Simulation summary

| crystal | space group | case | functional | result |
|---|---|---|---|---|
| Cs$_4$SSe | R$\bar{3}$m | - | DFT-PBEsol | calculated band gap E$_g$ 1.9 eV |
| InGa4P2As3 | R3m | at 2 GPa | DFT-PBEsol | calculated smallest valence-to-conduction band gap at the same k-point 0.698 eV |